DFT results

1. LiO (#12), temperature: 300: Boltzmann equation in PET-MAD, on a structure that the potential relaxed and DFT didn't off-diagonal share of the lattice thermal conductivity at 300 K in an MLIP-based BTE calculation 3 %, four-phonon scattering rate normalized to the total rate for heat-carrying phonons at 300 K (BTE with MLP force constants) 18 %, phonon MFP at 50% of cumulative κ_L at 300 K from the Boltzmann transport equation with an MLIP 10.1 nm
2. GeSi3O8 (C2): DFT (r2SCAN) electronic contribution to the dielectric constant from r2SCAN 2.33